Within PET-MAD-S 1.6 (machine-learned potential), InLi3 in Fm-3m is found to have a formation energy of -0.3 eV/atom.